First-principles data

| compound | symmetry | method | result |
|---|---|---|---|
| CsAl3Ge3O11 | P2_1, no. 4 | r²SCAN | ρ 3.58 g cm⁻³; formation energy with respect to competing phases 26 meV atom⁻¹; E_coh 5.49 eV/atom |
| BaCu3Si | Pmma, no. 51 | r²SCAN | ρ 5.37 g cm⁻³; E_coh 3.82 eV/atom; D(EF) 0.452 per eV per atom |
| BaCa3Mg8N8 | P-3m1, no. 164 | r²SCAN | ρ 3.38 g cm⁻³; formation energy with respect to competing phases 52 meV atom⁻¹; E_coh 3.90 eV/atom |
| Ni4GeB | Pnma, no. 62 | r²SCAN | ρ 8.64 g cm⁻³; formation energy with respect to competing phases 22 meV atom⁻¹; E_coh 5.04 eV/atom; D(EF) 0.53 per eV per atom |
| AlPaO4 | I4_1/amd, no. 141 | r²SCAN | ρ 6.95 g cm⁻³; formation energy with respect to competing phases 17 meV atom⁻¹; E_coh 7.16 eV/atom |
| TiMnSb | F-43m, no. 216 | r²SCAN | ρ 6.28 g cm⁻³; E_coh 3.76 eV/atom; D(EF) 0.268 per eV per atom |
| ZnGa2GeP4 | I-42m, no. 121 | r²SCAN | ρ 4.15 g cm⁻³; formation energy with respect to competing phases 1 meV atom⁻¹; E_coh 3.48 eV/atom |
| Ba3GaN3 | Cmcm, no. 63 | r²SCAN | ρ 5.71 g cm⁻³; formation energy with respect to competing phases 62 meV atom⁻¹; E_coh 3.97 eV/atom |
| HfTi2O3 | P-62m | r²SCAN | ρ 8.17 g cm⁻³; E_coh 6.82 eV/atom; D(EF) 0.072 per eV per atom |
| Ti2Nb2W2HgBi | Cmcm, no. 63 | r²SCAN | ρ 11.37 g cm⁻³; formation energy with respect to competing phases 52 meV atom⁻¹; E_coh 5.19 eV/atom; D(EF) 0.60 per eV per atom |
| YAlSi2 | P-3m1, no. 164 | r²SCAN | ρ 3.63 g cm⁻³; formation energy with respect to competing phases 13 meV atom⁻¹; E_coh 4.75 eV/atom; D(EF) 0.26 per eV per atom |
| Sc2PtIn | Fm-3m | r²SCAN | ρ 8.38 g cm⁻³; E_coh 4.88 eV/atom; D(EF) 0.564 per eV per atom |